Q: What does r2SCAN meta-GGA give for O at the (3 4̄ 0)/(2 1̄1 10) Σ75 asymmetric GB (52.2°) of fcc Rh (lowest-energy structure located, 5.54 solutes per nm²) (remark: the solute changed the boundary's structure)?
A: The shortest O–Rh interatomic distance is 1.98 Å, the average net Bader charge per O solute atom is -0.88 e and the Voronoi volume averaged over the oxygen impurity atoms is 12.1 Å^3.